{"compound": "cubic Y3SnSb4", "space_group": "Pm-3m, cubic", "method": "DFT-PBEsol", "remark": "doubtful: the cell and its end members may not have kept one structure", "enthalpy of mixing ΔH_mix from the Fm-3m end members SnSb and YSb [meV per atom]": 75.77}